First-principles data

N2WZn in #186 / MACE-MPA-0 (machine-learned potential) / lowest ω_opt(Γ) (< 0 if imaginary) 39.44 cm⁻¹
C3H6S in #14 / rVV10 / lowest ω_opt(Γ) (< 0 if imaginary) 48.87 cm⁻¹
Bi2InZn2 in #139 / LDA / lowest ω_opt(Γ) (< 0 if imaginary) 45.95 cm⁻¹
GaSSeTl in #156 / r2SCAN+D3(BJ) / lowest ω_opt(Γ) (< 0 if imaginary) 46.83 cm⁻¹
S5TeW2Zr in #8 / PET-MAD-S 1.6+D3(BJ) (machine-learned potential) / lowest ω_opt(Γ) (< 0 if imaginary) 79.95 cm⁻¹
Al2O5Zr in #63 / HISS / lowest ω_opt(Γ) (< 0 if imaginary) -63.53 cm⁻¹
Au2GdGe2 in #139 / PET-OMat-S (machine-learned potential) / lowest ω_opt(Γ) (< 0 if imaginary) -33.18 cm⁻¹
C16H15 in P-1 / r2SCAN+D4 (remark: doubtful: the cell isn't fully relaxed) / lowest ω_opt(Γ) (< 0 if imaginary) 47.96 cm⁻¹ / mean electronic dielectric constant ε∞ 3.535 / mean long-wavelength refractive index 1.880